First-principles data

[r2SCAN+rVV10] clean Cu(100) surface after uptake of 15.8 N atoms/nm², 1.01 nm² cell (remark: a rebuilt layer, which a real surface needn't reach; from a provisional projection): average N-Cu ICOHP for added N bonded to 5 Cu (at least one of them more than 0.6 Å above the N) = -2.94 eV, avg. N-Cu ICOBI bond order (added N bonded to 5 Cu, ≥1 of them over 0.6 Å above it) = 0.36